Simulation summary

crystal	space group	case	functional	remark	E<sub>form</sub> [eV]
BiY<sub>6</sub>Mg<sub>5</sub>	Immm, orthorhombic	neutral vacancy on the Y sublattice (V<sub>Y</sub>) (next to 1 Bi, 7 Mg and 6 Y), 24-atom supercell, elemental reference states	HSE06 hybrid DFT	doubtful: it includes the strain energy of another functional's geometry	1.64
Al<sub>3</sub>AgAu<sub>4</sub>Ca<sub>2</sub>	P-4m2, tetragonal	neutral O in an interstitial position (O<sub>i</sub>), 30-atom supercell, elemental reference states	r2SCAN+rVV10	-	-3.67
ZrHf<sub>4</sub>S<sub>10</sub>	P-3m1, trigonal	neutral interstitial Zr (Zr<sub>i</sub>), 60-atom supercell, elemental reference states	SG4	doubtful: it includes the strain energy of another functional's geometry	-1.82
Ti12PtIn3	P4/mmm	neutral Ti vacancy (site 2 of 5), 32-atom cell, from the pure elements	r2SCAN+SOC	doubtful: it includes the strain energy of another functional's geometry	1.73
ZrHf<sub>6</sub>CN<sub>6</sub>	R3m, rhombohedral	neutral vacancy on the N sublattice (V<sub>N</sub>) (site 3 of 6), 56-atom supercell, elemental reference states	PET-OMAD-S (machine-learned potential)	-	3.69
monazite LaPO<sub>4</sub>	-	neutral H in an interstitial position (H<sub>i</sub>), 24-atom supercell, elemental reference states	MACE-MPA-0+D3(BJ) (machine-learned potential)	-	0.90
Al<sub>3</sub>Cu<sub>2</sub>Ir	P4/mmm, tetragonal	neutral N in an interstitial position (N<sub>i</sub>), 24-atom supercell, elemental reference states	HSE06 hybrid DFT	doubtful: it includes the strain energy of another functional's geometry	1.03
K<sub>5</sub>RbAs<sub>2</sub>	P3m1, trigonal	neutral vacancy on the K sublattice (V<sub>K</sub>) (next to 3 As, 3 K and 3 Rb), 24-atom supercell, elemental reference states	DFT (PBEsol)	-	1.12
MoWSe<sub>4</sub>	R3m, rhombohedral	neutral Mo-on-Se antisite (Mo<sub>Se</sub>) (site 4 of 4), 24-atom supercell, elemental reference states	r2SCAN+rVV10	-	4.96
NbLuN<sub>2</sub>	P6<sub>3</sub>/mmc, hexagonal	neutral vacancy on the Lu sublattice (V<sub>Lu</sub>), 32-atom supercell, elemental reference states	mBEEF	-	4.24
SnHfO<sub>4</sub>	P-42<sub>1</sub>m, tetragonal	neutral vacancy on the O sublattice (V<sub>O</sub>) (next to 1 Hf and 2 Sn), 24-atom supercell, elemental reference states	MACE-MPA-0 (machine-learned potential)	-	4.59
Ga<sub>2</sub>ZnAuCa	Imm2, orthorhombic	neutral Au-on-Ga antisite (Au<sub>Ga</sub>) (4-fold site), 25-atom supercell, elemental reference states	HSE06 hybrid DFT	doubtful: it includes the strain energy of another functional's geometry	0.12
Ga<sub>3</sub>In<sub>2</sub>As<sub>5</sub>	Cm, monoclinic	neutral interstitial Ga (Ga<sub>i</sub>), 30-atom supercell, elemental reference states	mBEEF	doubtful: it includes the strain energy of another functional's geometry	2.83
Ir<sub>3</sub>Ba<sub>2</sub>O<sub>8</sub>	C2/m, monoclinic	neutral interstitial Ir (Ir<sub>i</sub>), 26-atom supercell, elemental reference states	DFT-LDA	doubtful: it includes the strain energy of another functional's geometry	3.72
Sc<sub>4</sub>Y<sub>2</sub>O<sub>9</sub>	Cm, monoclinic	neutral interstitial O (O<sub>i</sub>), 30-atom supercell, elemental reference states	SevenNet-0 (machine-learned potential)	-	1.33
Zr<sub>6</sub>HfMg	P4/mmm, tetragonal	neutral Mg-on-Zr antisite (Mg<sub>Zr</sub>) (next to 4 Hf and 8 Zr), 32-atom supercell, elemental reference states	r2SCAN+D3(BJ)+SOC	-	0.24